DFT results

With r²SCAN, we obtain for the (10-1) surface of MgPt2TiO4 (C2/m) a surface energy γ of 1.20 J/m².